DFT-PBEsol gives TaSiC₂ (P3m1) a density of 7.979 g/cm³, a mean distance to the nearest neighbour of 1.959 Å, a lattice constant a of 3.193 Å, a lattice constant c of 16.48 Å and a mean distance from the Ta site to its 4 nearest neighbours of 2.066 Å.

DFT (LDA) gives TaNbP₂ (Pc) (biaxially strained by +0.75% in the (001) plane) an energy relative to the unstrained cell of 2.167 meV/atom and a mean in-plane stress, positive in tension of 3.207 GPa.

HSE06@PBE gives MgCdZnO3 (P1) (P1 order with 53% unlike pairs) a computed band gap of 2.35 eV.

PET-MAD-S 1.6 (machine-learned potential) gives Hf₂ZrRuN₄ (Pmmm) a volume of 11.3 Å³ per atom.

HSE06@PBE predicts that Mg2Cd3Hg3S8 (P222) has a computed band gap of 1.86 eV.

SevenNet-l3i5 (machine-learned potential) predicts that NiAs-type molybdenum mononitride (P6₃/mmc) (biaxially strained by +0.5% in the (0001) plane) has an energy relative to the unstrained cell of 0.815 meV/atom and a mean in-plane stress, positive in tension of 2.551 GPa.

GW (G0W0@PBE) predicts that wurtzite zinc monosulfide has a computed smallest direct gap of 3.216 eV. Experiment gives it a band gap of 3.91 eV (2H, 2 K, gap at Gamma).

DFT-PBE predicts that MgZn3S2Se2 (P3m1) (-2.25% uniaxial strain along [0001]) has a computed smallest direct gap of 1.561 eV.

DFT (LDA) predicts that Be₂Zn₂S₃Se (P3m1) has an electron effective mass of 0.38 electron masses.

DFT-PBE gives lithium metathioborate (R3m) an electron effective mass of 0.49 electron masses.

DFT-PBE predicts that Ag₄PdAuSn₂ (Pm) has a volume of 19.1 Å³ per atom.

DFT-PBEsol gives InBP₂ (P-4m2) (remark: doubtful: the gap is so narrow that the bands may be crossed or inverted) a computed band gap of 0.08 eV.

DFT-PBEsol gives ScInYGaN₄ (P2/m) (remark: doubtful: the gap is so narrow that the bands may be inverted) an electron effective mass of 0.07 electron masses.

LDA+SOC predicts that AuAgGa2 (Fm-3m) (on the lattice of AuScGa2) has a density of states within about 0.2 eV of the Fermi level of 0.366 states/eV per atom and a mean Fermi velocity of 10.96 10⁵ m/s.

CHGNet 0.3.0 (machine-learned potential) gives matlockite-type BaFBr (remark: without LO-TO splitting) a highest zone-center phonon of 231 cm⁻¹.

DFT-PBEsol predicts that Zr₂Nb₂Si₃Ge (Pm) has a mean distance from the Zr site to its 12 nearest neighbours of 2.951 Å.

DFT-PBEsol gives TiV₂NbO₈ (Cmmm) a density of states within about 0.4 eV of the Fermi level of 0.447 states/eV per atom and a spin polarisation near the Fermi level of 84.68 %.

DFT-PBE gives vanadium(IV) oxide (P2₁/c) (remark: doubtful) a largest spin moment on one atom of 0.828 μB.

DFT (LDA) predicts that Si5Ge3Sn2 (R3m) has a density of states within about 0.2 eV of the Fermi level of 0.143 states/eV per atom, a shear modulus (Hill average) of 36.16 GPa, a Young's modulus (Hill average) of 92.85 GPa, an elastic constant C11 of 116.0 GPa, an elastic constant C12 of 41.15 GPa and an elastic constant C13 of 47.45 GPa.

DFT-PBEsol gives hcp Mg (P63/mmc) (+2% biaxial strain in the (0001) plane, other dimensions held) (remark: without LO-TO splitting) a highest zone-center phonon of 250 cm⁻¹. Experiment gives unstrained Mg (hcp, P63/mmc) a highest zone-centre phonon of 7.23 THz, or 241 cm⁻¹ (290 K, Γ3+ mode, from force-constant fit to measured phonon data).

WC predicts that gold (C2/m) has a density of states within about 0.2 eV of the Fermi level of 0.290 states/eV per atom and a mean Fermi velocity of 12.57 10⁵ m/s.

DFT-r2SCAN predicts that TiLi3 (Pm-3m) has a density of states within about 0.2 eV of the Fermi level of 1.036 states/eV per atom and a mean Fermi velocity of 1.960 10⁵ m/s.

MACE-MPA-0 (machine-learned potential) gives Mg₄As₂Se (P-6m2) a formation energy of -0.62 eV per atom.

DFT-PBEsol predicts that Na₂Cu₂TeO₆ (C2/m) (remark: doubtful) has an electron effective mass of 4.98 electron masses.